{"compound": "a parallel bilayer of H-WTe2 on GaS midway between AbbA BcB and AbbA CaC stacking", "system": "sites lettered from the bottom, anions in capitals, strained to a common lattice", "method": "optB86b-vdW", "remark": "not checked against measurements", "electrostatic potential step (vacuum above minus below) [mV]": 11.8}
{"compound": "bilayer of H-MoSTe (S-Mo-Te from the bottom) in AbA BaB stacking", "system": "atomic planes listed from the bottom, A/B/C for anions and a/b/c for cations", "method": "r²SCAN+rVV10", "remark": "not checked against measurements; rough, as the gap is nearly or fully closed", "electrostatic potential step (vacuum above minus below) [mV]": 2605.0, "electron transfer from the lower layer to the upper [×10¹² cm⁻²]": 11.90}
{"compound": "PtSSe (S-Pt-Se from the bottom) on PtSe₂ bilayer in AbC AbC stacking", "system": "stacking order: bottom → top, anions: uppercase, in-plane lattices: strained to match", "method": "rev-vdW-DF2", "remark": "not checked against measurements", "electrostatic potential step (vacuum above minus below) [mV]": 394.0, "interlayer shear mode of rigid layers [cm-1]": 29.3, "interlayer breathing mode of rigid layers [cm-1]": 29.0}
{"compound": "a bilayer of ZrSSe (S-Zr-Se from the bottom) on ZrS2 in AbC BcA stacking", "system": "sites lettered from the bottom, anions in capitals, strained to a common lattice", "method": "optB86b-vdW", "remark": "not checked against measurements", "electrostatic potential step (vacuum above minus below) [mV]": -15.0, "interlayer shear mode of rigid layers [cm-1]": 11.2, "interlayer breathing mode of rigid layers [cm-1]": 35.9}